vdW-DF3-opt2 run on T′-lanthanum cuprate [No. 139], Nb_La center, site fraction 1/10 finished: average DOS within approximately ±0.4 eV of the Fermi level = 0.093 states/eV per atom
optB88-vdW run on TaMoCo3Al7 intermetallic [No. 1], Si_Al center (next to 10 Al, 1 Mo and 1 Ta), site fraction 1/21 finished: average DOS within approximately ±0.4 eV of the Fermi level = 0.707 states/eV per atom
LDA run on MgCu4Sn [F-43m] finished: average DOS within approximately ±0.4 eV of the Fermi level = 0.210 states/eV per atom
vdW-DF-cx run on Mg12RhIn3 intermetallic [No. 123] finished: average DOS within approximately ±0.4 eV of the Fermi level = 0.431 states/eV per atom
r2SCAN run on yttrium scandium selenide (YScSe2) [No. 164], neutral Sc_Se center, cell size N_atoms = 36 finished: average DOS within approximately ±0.4 eV of the Fermi level = 0.681 states/eV per atom
MGGAC run on hexagonal zirconium monophosphide finished: average DOS within approximately ±0.4 eV of the Fermi level = 0.310 states/eV per atom
PBEsol run on In3GaPSb3 [No. 160], neutral Ga_i center, cell size N_atoms = 32 finished: average DOS within approximately ±0.4 eV of the Fermi level = 0.151 states/eV per atom
PBEsol run on Ti15Te11Br [No. 8] finished: average DOS within approximately ±0.4 eV of the Fermi level = 0.794 states/eV per atom
r2SCAN run on Ce2Cu2In intermetallic [No. 127] (remark: doubtful: the average over energy may be far from the value at the Fermi level itself, and can even change the other way) finished: average DOS within approximately ±0.4 eV of the Fermi level = 3.564 states/eV per atom
LDA run on zirconium nickel silicide (ZrNi6Si4) [No. 187] finished: average DOS within approximately ±0.4 eV of the Fermi level = 0.509 states/eV per atom
PBEsol run on lanthanum zinc silicide (LaZnSi) [No. 119], neutral La_i center, cell size N_atoms = 30 finished: average DOS within approximately ±0.4 eV of the Fermi level = 0.456 states/eV per atom
r2SCAN run on niobium telluride (Nb3Te) [No. 223], As_Nb center, 4.17% As doping finished: average DOS within approximately ±0.4 eV of the Fermi level = 0.521 states/eV per atom
HSE06 run on BaNiSnGe2 [I4mm], Pt substituting for Ni, 1 in 5 finished: average DOS within approximately ±0.4 eV of the Fermi level = 0.317 states/eV per atom
r2SCAN run on TiMn4Sn intermetallic [No. 216], neutral Sn_Ti center, cell size N_atoms = 24 (remark: doubtful) finished: average DOS within approximately ±0.4 eV of the Fermi level = 1.014 states/eV per atom, spin polarization ratio near the Fermi energy = 33.14 %, net μ_spin per cell = 21.72 Bohr magnetons, largest single-site spin moment (m_max) = 1.670 Bohr magnetons
vdW-DF3-opt2 run on yttrium telluride (Y8Te) [No. 189] finished: average DOS within approximately ±0.4 eV of the Fermi level = 1.277 states/eV per atom
vdW-DF-C09 run on Sc4Zn6SiGe [Fmm2] finished: average DOS within approximately ±0.4 eV of the Fermi level = 0.542 states/eV per atom